crystal & symmetry & method & net magnetization [μB/atom] \\
\hline
Hf$_2$Si$_3$Te & Cmcm & r2SCAN+rVV10 & 0.00 \\
MoBeN$_2$ & P6$_3$mc & r2SCAN & 0.00 \\
ordered Cs$_{0.5}$Na$_{0.5}$Sn$_{0.5}$Si$_{2.5}$As$_2$P & P2$_1$/m & r2SCAN & 0.00 \\
CdAg$_2$GeTe$_4$ & I-4 & r2SCAN+rVV10 & 0.00 \\